Computed values

Ag + Ir system (two neutral atoms in free space), lowest-energy state found, zero impact parameter, as a function of c.m. collision energy; scalar-relativistic PBE0 (remark: not checked against measurements; lacks spin-orbit coupling, which matters here); turning-point distance for a collision energy of 1 eV: 2.014 Å; turning-point distance for a collision energy of 3 eV: 1.912 Å; turning-point distance for a collision energy of 10 eV: 1.720 Å; turning-point distance for a collision energy of 30 eV: 1.487 Å; turning-point distance for a collision energy of 100 eV: 1.217 Å
methylated amorphous SiO2 (a model of SiOCH), with 2.8 Si-CH3 and 1.4 OH per nm², reaction [C4H10O3P]* + Ru(tmm)(CO)3 → [C4H10O3P]Ru(tmm)(CO)2* + CO (Ru(tmm)(CO)3 = tricarbonyl(trimethylenemethane)ruthenium) at a full inhibitor layer of butylphosphonic acid (bound by BuPO3H2 + OH* → PC4H10O3* + H2O; 0.7 per nm²), 1.45 nm² cell; HSE06-D3(BJ)//r²SCAN+rVV10 (remark: not checked against measurements; an unconfirmed saddle; one patch of a glass that a learned potential made; the slab may have a lower form); apparent activation energy relative to the separated reactants: 1.30 eV; energy barrier with respect to the adsorbed state: 1.96 eV
surface reaction CH2CHCH2_ads → CH2CCH2_ads + H_ads on single-crystal Mo(111); rev-vdW-DF2 (remark: this method missed its lab check); activation energy (Ea) relative to the adsorbed reactant state: 0.75 eV
bare hexagonal La2O3(0001), adsorbed product of the step HfCl4 → HfCl3* + Cl*, coverage 0.83 per nm²; r²SCAN on r²SCAN+rVV10 geometries (remark: the product may have lower forms); ΔE_vac (adsorbate-covered minus adsorbate-free surface): 1.52 eV
non-crystalline TiO2 with 4.1 surface OH groups per square nanometer, reaction Mo(NtBu)2(NMe2)2 → Mo(NtBu)2(NMe2)* + NMe2* (Mo(NtBu)2(NMe2)2 = bis(tert-butylimido)bis(dimethylamido)molybdenum), 1.46 nm² surface unit cell, gas-phase pressure of 10 Pa; transition-state theory on r²SCAN+rVV10 (remark: this method missed its lab check on sticking probabilities; a higher saddle may lie on the way; a lower path may exist; one patch of a glass that a learned potential made; the product can fall back, so it assumes a further step that takes 1 s; the saddle covers only part of the step; the saddle may be that of another motion; with estimated vibrations); lg(r_net / s⁻¹) per site, competing pathways excluded, T = 150 °C: -3.1; lg(r_net / s⁻¹) per site, competing pathways excluded, T = 250 °C: -6.1; lg(r_net / s⁻¹) per site, competing pathways excluded, T = 350 °C: -8.2; lg(r_net / s⁻¹) per site, competing pathways excluded, T = 450 °C: -9.7
amorphous mixed oxide of indium, gallium and zinc in the atomic proportions 4:2:3, O atom (bonded to 3 In and 1 Ga; 2.66 Å from the defect) at an O vacancy holding one H (charge -1; as H on metal; the missing O was bonded to 3 In and 1 Zn; nearest metals In at 2.2 Å, In at 2.2 Å, Zn at 2.3 Å, In at 2.3 Å and Ga at 3.2 Å); HSE06 on r²SCAN geometries (remark: such values missed their lab check; a learned potential made the glass; it may ionize in a larger cell; metals trap two of the electrons, and in HSE06 such forms are almost never as stable as charge +1); nuclear quadrupole coupling constant C_Q of ¹⁷O: 1.64 MHz
CH2C(CH2)NH* ⟶ CH2C(CH2)N* + H* at the Ni-terminated (100) facet of δ-phase Ni2Si (lattice constants b < a < c); harmonic transition-state theory on optB88-vdW//rev-vdW-DF2 (remark: the same calculation in rev-vdW-DF2 missed its lab check on barriers); 200 °C forward rate constant, log10(k/s⁻¹): 2.4; 300 °C forward rate constant, log10(k/s⁻¹): 4.3; 400 °C forward rate constant, log10(k/s⁻¹): 5.6; log10 of the reverse reaction rate per site in s⁻¹ at unit coverages and 300 °C: 5.1
H2O2 + SiH2(SiH3)2 reaction yielding H2O + SiH2(SiH3)(OSiH3) in water, purely implicit solvation in pure water, undissociated molecules at 1 M; ωB97M-V/SMD//B3LYP-D4 (remark: checked against only a few measurements); change in Gibbs energy on reaction at 25 °C: -490.0 kJ/mol; Eel(products) − Eel(reactants): -505.6 kJ/mol
GaAs [F-43m], ordered substitutional alloy with Zn occupying 1/8 of the Ga sites, neutral Ga7ZnAs8 supercell, space group F-43m, (111)[11-2] shear, all other stress components relaxed; r2SCAN meta-GGA; relative change in shear-plane spacing at 42% shear strain: -1.5 %; relative change in shear-plane spacing at 45.5% shear strain: -1.9 %
SiH3I(ads) on CoSi2(111) with Si termination; r²SCAN+rVV10//rev-vdW-DF2 (remark: the same calculation in rev-vdW-DF2 missed its lab check); E_ads (negative if bound): -0.39 eV; ΔEf (vs. SiH4(g), HI(g), H2(g)): -1.08 eV
non-crystalline HfO2 with 6.7 surface OH groups per square nanometer, reaction [C2F3O2]* + Hf(NMe2)4 → NMe2* + [C2F3O2]Hf(NMe2)3* (Hf(NMe2)4 = tetrakis(dimethylamido)hafnium) at a full inhibitor layer of CF3COOH (bound by CF3COOH + OH* → C2O2F3* + H2O; 4.2 per nm²), less one molecule per cell,, 1.19 nm² surface unit cell, gas-phase pressure of 10 Pa; transition-state theory on ωB97M-V//r²SCAN+rVV10 (remark: not checked against measurements; from a constrained structure, not a true saddle; one patch of a glass that a learned potential made; the constraint may raise the top; with estimated vibrations); log10 of the rate constant from the adsorbed state in s⁻¹ at 250 °C: 3.1
bare Co(0001), surface Co atom (bonded to 9 Co, and to O of the adsorbate; 0.1 Å above the adsorbate-free surface's top heavy atom; one of 4 alike) beside intact adsorbed MoO2Cl2, coverage 1.19 per nm²; r²SCAN ΔSCF on r²SCAN+rVV10 geometries (remark: its lab check passed, but had no case like this; partly dissociated, with a bond stretched by over 18%; its calibration, in a metal, may not carry over; at best metastable, as a reacted form is lower; about the mean of a spin-split line); binding energy Eb of the cobalt 2p3/2 level with respect to the Fermi energy after calibration to one experimental line: 778.32 eV
Ru_S in free-standing monolayer 2H-MoS2; HSE06 hybrid DFT (remark: a hybrid suits the metal reservoir poorly; not checked against measurements); formation energy when neutral (from hcp Ru and α-S): 4.18 eV
Cu2O(100) with 5.6 bridging OH/nm² (model of native copper oxide), full inhibitor layer of acetylacetone (enol) (bound by Hacac + OH* → C5H7O2* + H2O), 1.43 nm² surface unit cell, packing density 2.8 molecules/nm²; r²SCAN+rVV10 (remark: this method missed its lab check on layers' densities and losses); mean ΔEr per molecule: -0.35 eV; reaction energy for refilling the vacancy left by the most weakly bound molecule: -0.40 eV
an isolated pair of neutral Ga and Pd atoms, lowest electronic state found, relative to the separate atoms; scalar-relativistic Hartree-Fock (remark: not checked against measurements); energy relative to the separated atoms at R = 0.3 Å: 8919.0 eV; energy relative to the separated atoms at R = 0.35 Å: 5967.0 eV; energy relative to the separated atoms at R = 0.4 Å: 4152.0 eV; energy relative to the separated atoms at R = 0.45 Å: 3003.0 eV; energy relative to the separated atoms at R = 0.5 Å: 2153.6 eV; energy relative to the separated atoms at R = 0.6 Å: 1131.2 eV
Ne + Ti system (two neutral atoms in free space), unrestricted formalism, lowest electronic state obtained; scalar-relativistic r²SCAN; S² expectation value at an internuclear distance of 0.125 Å: 2.00; S² expectation value at an internuclear distance of 0.15 Å: 2.00; S² expectation value at an internuclear distance of 0.2 Å: 0.67; S² expectation value at an internuclear distance of 0.25 Å: 0.00; S² expectation value at an internuclear distance of 0.3 Å: 0.00; S² expectation value at an internuclear distance of 0.35 Å: 0.00
6.25 cat.% Y + 3.12 cat.% Si co-doped tetragonal ZrO2 (P42/nmc) with compensating O vacancies on 1.56% of O sites, σ = 0, single SQS configuration, Zr29Y2SiO63; r2SCAN meta-GGA (remark: the same calculation in r2SCAN+rVV10 missed its lab check); energy relative to the polar orthorhombic Pca2_1 phase: -27.3 meV per formula unit
breakup of free AlBr3(CO)⁺ into the CO⁺ fragment ion and its neutral partner AlBr3; ωB97M-V//ωB97X-D3(BJ) (remark: not checked against measurements); dissociation energy at 0 K: 4.67 eV
freestanding (100)-oriented antipolar Pbca Hf0.5Zr0.5O2 thin film with a thickness of 2 cation layers, pristine surface, alternating planes of hafnium and zirconium, indexed using lattice parameters 10.0, 5.2 and 5.1 Å; r²SCAN+rVV10 (remark: not checked against measurements); effective coordination number (ECoN) of cation layer 1, counted from the surface (average of the two surfaces): 5.3
Al_6 adsorbed on 4H-SiC(0001) precovered with 1 ML of H (one atop each topmost Si), lowest-energy structure found, unreacted with the surface; rev-vdW-DF2 (remark: the same calculation in r2SCAN+rVV10 missed its lab check; a larger cell may hold a lower, longer shape; rests on an intact structure that is metastable against reacting with the surface); detachment energy of one atom to an isolated adatom: 2.57 eV
Ga at the Σ5 (310)[001] symmetric tilt grain boundary in fcc Cu, one solute atom per 0.81 nm²; DFT (PBEsol) (remark: the same calculation in r2SCAN missed its lab check); impurity segregation energy from substitutional solution in bulk copper, energetically most favourable site (negative if bound): -0.21 eV
wurtzite GaN with Mg on 16.7% of the cation sites and Si on 16.7% of the cation sites, (0001) film at 0% biaxial strain, one quasi-random Ga32Mg8Si8N48 cell; DFT (PBEsol) (remark: the same calculation in r2SCAN+rVV10 missed its lab check); optical dielectric constant normal to the c-axis: 5.47; ε∞ parallel to c: 5.66
MoSi2-type PdTi2 [I4/mmm], after r2SCAN structural relaxation; PBEsol + Boltzmann transport with a constant mean free path (remark: the same calculation in r2SCAN missed its lab check); ordinary RH (B ∥ a, B → 0, 295 K): 0.431 ×10⁻¹⁰ m³/C; low-field ordinary Hall coefficient RH at 295 K for B ∥ c: -0.246 ×10⁻¹⁰ m³/C; orientationally averaged weak-field ordinary Hall coefficient at 295 K: 0.205 ×10⁻¹⁰ m³/C
gaseous MoO3, name: molybdenum trioxide; ωB97M-V//ωB97X-D3(BJ); adiabatic IE: 11.00 eV